DFT results

Compound, Symmetry, Theory, Result
Ba2MnZn2Sb2O2, I4/mmm, PBEsol+DMFT, highest long-lived on-site d-electron moment in the paramagnetic (PM) phase 4.710 μ_B; maximum instantaneous local moment of a d shell 4.738 μ_B
Rb3PTe4, I-43m, SevenNet-l3i5 (machine-learned potential), elastic modulus C11 14.50 GPa; elastic modulus C12 6.10 GPa; elastic modulus C44 -1.29 GPa